Q: What does HSE06 ΔSCF on r2SCAN+rVV10 geometries give for a surface Al atom (bonded to 3 N, and to I of the adsorbate; level with the adsorbate-free surface's top heavy atom) beside reacted SiH2I2 (split into H2ISi (on Al and N) and I (on Al)) on clean AlN(10-10) slab (adsorbed at a surface density of 1.08 × 10¹⁴ per cm²) (remark: its lab check passed, but had no case like this; other products may be lower)?
A: The aluminum 2p3/2 core-electron binding energy shift (ΔCEBE) from the same level in the substrate is 1.22 eV.